First-principles data

crystal  symmetry  theory  mean atomic volume [Å³ per atom]
ZrTaSi2  Pmmn, orthorhombic  DFT-PBE  17